Computed values

Crystal, Space group, Case, Method, Remark, Result
W3MoSi8, Cmmm, +1.2% biaxial strain in the (010) plane, DFT-r2SCAN, -, volume 14 Å^3/atom
HgB2C8N8, P-3m1, -, PBEsol+D3(BJ), doubtful: it includes the strain energy of another functional's geometry, E_f 0.4 eV per atom